DFT results

* Ba2FeGe2O7(110) slab (P-421m), top layer Ba, then 2 O, from the bulk band edges: r2SCAN+U electron affinity 1.09 eV
* Cu2TeY5 (I4/mcm), neutral copper vacancy (VCu), Cu-rich conditions: r²SCAN energy of formation with atoms fixed at their unrelaxed positions 1.62 eV, net magnetic moment change Δμ 0.0 Bohr magnetons
* CuGa2O(SeO3)3 (Pmna), neutral Ga vacancy, site 4h at 0 0.51 0.12, Ga-rich: r²SCAN energy of formation with atoms fixed at their unrelaxed positions 9.58 eV, net magnetic moment change Δμ 0.9 Bohr magnetons
* Ba2GeP2 (P21/c), carbon substitutional on phosphorus (CP), crystallographic site 4e, x/a = 0.24, y/b = 0.6, z/c = 0.66: r2SCAN+rVV10 with HSE06 band edges unpaired-electron count n_unp at a net charge of +1 0.00, unpaired-electron count n_unp at a net charge of 0 1, unpaired-electron count n_unp at a net charge of -1 0.00
* hexagonal lanthanum sesquioxide, Hf_i diffusion, +2 charge state, unpaired electrons: 2: r²SCAN (remark: The lowest form's or the saddle's largest moves, in the smaller cell and then in HSE06, add up to over 0.8 Å, so HSE06's value is less sure) barrier to migration along the (0 0 1) plane 1.89 eV
* CsOH (Pnma), O vacancy: r2SCAN with HSE06 band edges (remark: further charges may be stable) (+2/0) charge transition level above the VBM 2.89 eV, (+2/0) charge transition level below the CBM 2.54 eV
* CPV2 MAX phase, C/P site exchange, charge: 0: r²SCAN site-exchange energy for two neighboring atoms 3.26 eV
* LaPd4Sr(110) slab (F-43m), top layer SrLaPd2, then 2 Pd and, on the other side, top layer 2 Pd, then SrLaPd2: r²SCAN average surface energy of the two slab faces 1.15 J/m^2, mean tensile surface stress averaged over in-plane directions 1.1 N/m
* Al2InP3 (Cc), phosphorus self-interstitial (P_i), under the most favorable growth conditions for the defect: r2SCAN with HSE06 band edges (remark: further charges may be stable) ΔE_f(q = +3) with the Fermi energy at the VBM 2.13 eV, ΔE_f(q = +2) with the Fermi energy at the VBM 2.33 eV, ΔE_f(q = +1) with the Fermi energy at the VBM 2.21 eV, ΔE_f(q = 0) with the Fermi energy at the VBM 3.31 eV, ΔE_f(q = -1) with the Fermi energy at the VBM 4.60 eV, ΔE_f(q = -2) with the Fermi energy at the VBM 7.65 eV
* lithium azide (LiN3) (C2/m), nitrogen vacancy (VN), Wyckoff 2d, x = 0, y = 0.5, z = 0.5: DD-RSH-CAM (+1/0) charge transition level above the VBM 4.68 eV, (+1/0) charge transition level below the CBM 2.35 eV, (0/-1) charge transition level above the VBM 5.69 eV, (0/-1) charge transition level below the CBM 1.35 eV
* O8PbZr3(114) slab (I-42m), top layer O (out of 3 O), then O, a half-occupied layer of O and 2 Zr, from the bulk band edges: HSE ionization energy 8.51 eV
* Cd4ZnS5 (R3m), neutral Cd vacancy, site 3a at 0 0 0.4, Cd-rich: r²SCAN E_f 3.86 eV
* sodium hydrogen phosphoramidate (NaPO3NH3) (P63), sodium vacancy (VNa): r2SCAN with HSE06 band edges (remark: further charges may be stable) full width at half maximum of the emission band at room temperature for electron capture at charge 0 0.97 eV
* P10Si7Sr (P1), samarium substitutional on strontium (SmSr), under the most favorable growth conditions for the defect: r2SCAN with HSE06 band edges ΔE_f(q = +1) with the Fermi energy at the VBM 0.17 eV, ΔE_f(q = 0) with the Fermi energy at the VBM 1.43 eV
* Nb3S5 (P1), (01-1) surface, ending in Nb over 5 S and, on the other side, ending in 5 S over 5 Nb, 5 S and Nb: r²SCAN average surface energy of the two slab faces 0.75 J/m^2, mean tensile surface stress averaged over in-plane directions -0.5 N/m
* Ir1−xCux (x = 0.746) (Fm-3m), randomly mixed alloy: r²SCAN mean separation between nearest-neighbor iridium atoms 2.60 angstrom, ⟨d_NN(Ir–Cu)⟩ 2.62 angstrom, mean separation between nearest-neighbor copper atoms 2.58 angstrom